Calculated properties

Compound  System  Functional  Remark  O 1s binding energy shift scatter (1σ, 32 sites) [eV]
low-density amorphous InGaZnO4 (5.24 g/cm³)  hydroxyl's O at interstitial H (charge -1; with two electrons trapped on metals)  HSE06 ΔSCF on r2SCAN geometries  a learned potential made the glass; some sites may ionize in a larger cell; some sites aren't minima in HSE06; most sites include a lasting rearrangement of the glass; most sites are probably less stable than at charge +1  0.43